Relaxed structures from a DFT study of the gas-phase abstraction SiH3N(CH3)2 + Br → SiH2N(CH3)2 + HBr

They can include metastable forms and fragments. Learned potentials proposed many of the starting structures.

The reactants' complex (1 Br, 2 C, 9 H, 1 N and 1 Si atoms, doublet), relaxed in ωB97X-D3(BJ):
14
pbc="F F F"
C 1.095 -0.245 0.992
H 2.035 0.293 0.797
H 0.731 0.048 1.986
H 1.295 -1.333 0.984
N 0.107 0.108 -0.019
C 0.544 -0.115 -1.391
H 0.702 -1.192 -1.584
H -0.212 0.27 -2.089
H 1.487 0.423 -1.573
Si -1.598 -0.139 0.361
H -1.855 0.372 1.722
H -1.863 -1.608 0.341
H -2.411 0.507 -0.688
Br -0.058 2.612 0.161
